First-principles data

r²SCAN+rVV10 run on antipolar orthorhombic (Pbca) ZrO2 with Sc on 12.5% of the cation sites and compensating vacancies on 3.12% of the O sites, clamped to the polar phase's (111) plane at 0% biaxial strain, in its own lowest orientation, one quasi-random Zr28Sc4O62 cell (remark: not checked against measurements) finished: shortest lattice parameter of the pseudocubic cell = 5.037 Å, intermediate-length cell edge in the pseudocubic setting = 5.108 Å, longest edge of the pseudocubic cell = 5.232 Å
DFT (LDA) run on HfO₂ in the monoclinic P21/c phase with cation-site fractions of 12.5% La and 6.25% Si and a compensating O-site vacancy fraction of 3.12%, fully relaxed, single Hf₂₆La₄Si₂O₆₂ SQS (remark: not checked against measurements; a more distorted form of the stress-free monoclinic phase is lower) finished: shortest lattice parameter of the pseudocubic cell = 5.135 Å, intermediate-length cell edge in the pseudocubic setting = 5.137 Å, longest edge of the pseudocubic cell = 5.292 Å
r²SCAN+rVV10 run on antipolar o-ZrO₂ (Pbca) with 12.5% of cation sites occupied by Y and 6.25% by W, fully relaxed, single Zr₂₆Y₄W₂O₆₄ SQS (remark: not checked against measurements) finished: shortest lattice parameter of the pseudocubic cell = 5.061 Å, intermediate-length cell edge in the pseudocubic setting = 5.108 Å, longest edge of the pseudocubic cell = 5.278 Å
DFT-r2SCAN run on polar orthorhombic (Pca21) ZrO2 with uncompensated vacancies on 3.12% of the O sites, clamped to the polar phase's (111) plane at +2% biaxial strain, in its own lowest orientation, Zr32O62 cell (remark: not checked against measurements) finished: shortest lattice parameter of the pseudocubic cell = 5.112 Å, intermediate-length cell edge in the pseudocubic setting = 5.116 Å, longest edge of the pseudocubic cell = 5.329 Å
r²SCAN+rVV10 run on Ba:Hf₀.₅Zr₀.₅O₂ in the antipolar Pbca phase, 3.12 cation% Ba, with compensating V_O on 1.56% of O sites, epitaxial constraint: polar phase (001), biaxial strain +2%, orientation of lowest energy for this phase, 1 SQS, Zr₁₆Hf₁₅BaO₆₃ (remark: not checked against measurements) finished: shortest lattice parameter of the pseudocubic cell = 4.951 Å, intermediate-length cell edge in the pseudocubic setting = 5.143 Å, longest edge of the pseudocubic cell = 5.377 Å
DFT-PBEsol run on antipolar orthorhombic (Pbca) ZrO2 with N on 3.12% of the anion sites and H on 3.12% of the anion sites, stress-free, Zr32O60N2H2 cell (remark: not checked against measurements) finished: shortest lattice parameter of the pseudocubic cell = 5.025 Å, intermediate-length cell edge in the pseudocubic setting = 5.087 Å, longest edge of the pseudocubic cell = 5.243 Å
DFT (LDA) run on Y:HfO₂ in the antipolar Pbca phase, 6.25 cation% Y, with compensating V_O on 1.56% of O sites, epitaxial constraint: polar phase (001), biaxial strain 0%, orientation of lowest energy for this phase, 1 SQS, Hf₃₀Y₂O₆₃ (remark: not checked against measurements) finished: shortest lattice parameter of the pseudocubic cell = 4.993 Å, intermediate-length cell edge in the pseudocubic setting = 5.016 Å, longest edge of the pseudocubic cell = 5.194 Å
DFT-PBEsol run on antipolar orthorhombic (Pbca) ZrO2 with Sr on 6.25% of the cation sites and Ta on 12.5% of the cation sites, stress-free, one quasi-random Zr26Ta4Sr2O64 cell (remark: not checked against measurements) finished: shortest lattice parameter of the pseudocubic cell = 5.036 Å, intermediate-length cell edge in the pseudocubic setting = 5.087 Å, longest edge of the pseudocubic cell = 5.259 Å
DFT-HSE06 run on HfO₂ in the monoclinic P21/c phase with cation-site fractions of 6.25% Al and 6.25% Gd and a compensating O-site vacancy fraction of 3.12%, fully relaxed, single Hf₂₈Al₂Gd₂O₆₂ SQS (remark: not checked against measurements) finished: shortest lattice parameter of the pseudocubic cell = 5.126 Å, intermediate-length cell edge in the pseudocubic setting = 5.167 Å, longest edge of the pseudocubic cell = 5.342 Å
DFT-r2SCAN run on Y:Hf₀.₅Zr₀.₅O₂ in the antipolar Pbca phase, 12.5 cation% Y, with compensating V_O on 3.12% of O sites, epitaxial constraint: polar phase (111), biaxial strain -2%, orientation of lowest energy for this phase, 1 SQS, Hf₁₄Zr₁₄Y₄O₆₂ (remark: not checked against measurements) finished: shortest lattice parameter of the pseudocubic cell = 5.064 Å, intermediate-length cell edge in the pseudocubic setting = 5.111 Å, longest edge of the pseudocubic cell = 5.206 Å
r²SCAN+rVV10 run on cation-codoped polar orthorhombic HfO₂ containing La (6.25% of cation sites) and Nb (6.25% of cation sites), epitaxial constraint: polar phase (001), biaxial strain +2%, orientation of lowest energy for this phase, 1 SQS, Hf₂₈La₂Nb₂O₆₄ (remark: not checked against measurements) finished: shortest lattice parameter of the pseudocubic cell = 5.000 Å, intermediate-length cell edge in the pseudocubic setting = 5.160 Å, longest edge of the pseudocubic cell = 5.362 Å
DFT-r2SCAN run on non-polar orthorhombic (Pbcn) Hf0.25Zr0.75O2 with Ti on 3.12% of the cation sites, stress-free, one quasi-random Zr24Hf7TiO64 cell (remark: not checked against measurements) finished: shortest lattice parameter of the pseudocubic cell = 4.960 Å, intermediate-length cell edge in the pseudocubic setting = 5.217 Å, longest edge of the pseudocubic cell = 5.716 Å